Computed values

According to RPBE//rev-vdW-DF2, the reaction CCHCCCHCHCC* → CCCHCHCC* + CHC* on Rh(100) (remark: not checked against measurements) has a ΔrE for separately adsorbed species of -0.27 eV.
According to rev-vdW-DF2, CH3CH(CH2)CH3 ligand loss, Al(CH3CH(CH2)CH3)Cl2* → AlCl2* + CH3CH(CH2)CH3*, on the Al/Ru-terminated (110) face of RuAl (remark: this method puts whole depositions too far uphill) has a ΔrE for separately adsorbed species of 0.10 eV.
At the RPBE//rev-vdW-DF2 level, the reaction AlH2(acac)* → AlH(acac)* + H* on Al/Cu-terminated θ-CuAl2(101) (acac: acetylacetonate) (remark: this method puts whole depositions too far uphill) shows a ΔrE for separately adsorbed species of -0.35 eV.